| Compound | Space group | System | Method | Remark | Result |
|---|---|---|---|---|---|
| MgMn2Au4Al | No. 123 | - | r2SCAN with spin–orbit coupling | - | orbital magnetic moment of aluminum with spins along c 0.000 Bohr magnetons; aluminum orbital moment m_orb for S ∥ a -0.004 Bohr magnetons |
| CaZn3O4 | No. 8 | oxygen self-interstitial | r2SCAN with HSE06 band edges | further charges may be stable | configuration-coordinate crossing-point barrier for electron capture by the +1 charge state 0.24 eV |